First-principles data

At the r2SCAN meta-GGA level, SrLaF₅ [I4₁md, no. 109] shows an E_form of -4.36 eV atom⁻¹. According to r²SCAN+U, Ac₂NiCoO₆ [P2₁/c, no. 14] has an E_form of -2.49 eV atom⁻¹.